Calculated properties

With DFT-r2SCAN, we obtain for P diffusion along the Σ13 (31-40)[0001] symmetric tilt grain boundary in hcp Ru (remark: this method missed its lab check) an energy of substitutional P relative to the lowest-energy P configuration there of 0.00 eV, an energy of the P–vacancy complex on Ru sites above the most stable P configuration there of 1.08 eV and an energy difference between the P interstitial or interstitialcy and the most stable state of P there of 0.81 eV.